Calculated properties

monoclinic HfO2 [P21/c], N on O's site, charge -1, at a 4-fold site of O, C1 symmetry / HSE06 at r²SCAN's lattice / ⟨d(N–Hf)⟩ over 4 Hf neighbors of the defect N: 2.134 Å